compound	space group	case	functional	remark	result
monoclinic BeMg₃S₂SeTe	Cm	[010] axis strained uniaxially by -0.8%	HSE06+BSE	-	refractive index at λ = 589 nm from the Bethe–Salpeter equation 2.501
tetragonal Au₂RhY	I4/mmm	-	MACE-MPA-0 (machine-learned potential)	without LO-TO splitting	highest-frequency Γ mode without LO–TO splitting 168 1/cm
monoclinic S₅Sb₄	P2₁	pressurized to 1 GPa	MACE-MPA-0+D3(BJ) (machine-learned potential)	doubtful: it relaxed to a cell whose proportions differ from the given one's by over 8%; without LO-TO splitting	highest-frequency Γ mode without LO–TO splitting 339 1/cm
tetragonal Ba₂CsF₅	I4/mmm	-	DFT-PBEsol	doubtful: two programs disagree under PBEsol	hole effective mass (harmonic mean over directions) 1.417 m0
trigonal HfMoN₄Ti₂	P3m1	-	DFT-PBEsol	-	ΔH_f -1.42 eV atom⁻¹
TiMoZnAl	Pmmm	on the lattice of TiMoAuAl	DFT-PBEsol	-	electron-phonon coupling strength λ 0.371; average distance an electron travels between collisions at 300 K 6.999 nm
tetragonal CaF₄Sr	P4/mmm	-	DFT-r2SCAN	-	volume 14.8 A^3/atom
rhombohedral Ti₅W	R32	-	DFT-r2SCAN	-	lowest optical-branch frequency at the BZ center (negative for an imaginary mode) 73.57 1/cm
BaLaPt2Bi2	P-3m1	-	DFT-HSE06	-	ΔH_f -1.05 eV atom⁻¹
cubic SrYZn₂	Fm3̄m	-	rMS-RPBEl	-	near-Fermi-level density of states (DOS, window half-width ≈ 0.2 eV) 0.704 states/eV per atom; mean Fermi speed 4.587 10⁵ m/s
monoclinic Br₄F₄PbSn₃	Cm	-	r2SCAN+rVV10	-	volume 25.7 A^3/atom
Ga2TeS4	C2/m	-	r2SCAN+D3(BJ)	-	density 3.994 g/cc; mean nearest-neighbor separation 2.317 angstrom; lattice parameter a 11.88 angstrom; length of lattice vector b 3.725 angstrom; lattice parameter c 9.113 angstrom; conventional unit cell angle β 125.4 deg
hexagonal Al₃CoGa₂Nb₃	P6̄2m	-	MACE-MPA-0 (machine-learned potential)	-	C44 120.4 GPa; Voigt-Reuss-Hill Poisson ratio ν_VRH 0.312; v_L (polycrystal) 6.239 km s⁻¹; polycrystalline transverse sound velocity 3.263 km s⁻¹; Θ_D (elastic) 438.3 K
rhombohedral F (fluorine)	R3̄m	-	r2SCAN+D3(BJ)	-	lowest optical-branch frequency at the BZ center (negative for an imaginary mode) 16.15 1/cm
tetragonal MgS₅Sr₄	I4/mmm	-	DFT-PBEsol	-	hole effective mass (harmonic mean over directions) 0.577 m0; G_Hill 35.22 GPa; Hill-averaged Young's modulus 87.08 GPa; C11 98.16 GPa; C12 44.00 GPa
rhombohedral Ca₃S₈SnSr₃	R3̄m	[112̄0] axis strained uniaxially by -1.5%	DFT-r2SCAN	-	volume 26.1 A^3/atom